Calculated properties

Compound, Symmetry, Case, Method, Remark, Change in the work function from the clean surface's [eV]
cubic Cu, Fm-3m, "Si atom adsorption on the (111) surface, unreconstructed, with the A step (close-packed, with a square microfacet), on the vicinal (557) surface with terraces 12.4 Å wide, one Si per 7.6 Å of step, with Si in the terrace's middle, in an fcc hollow, bonded to 3 Cu of the terrace", PBEsol, converged only to about 0.04 eV, 0.03
cubic Co, Fm-3m, "F atom adsorption on the (111) surface, unreconstructed, with the B step (close-packed, with a triangular microfacet), on the vicinal (332) surface with terraces 11.3 Å wide, one F per 7.3 Å of step, with F at the step, bonded to 2 Co of the step's edge", PBEsol, converged only to about 0.04 eV, 0.36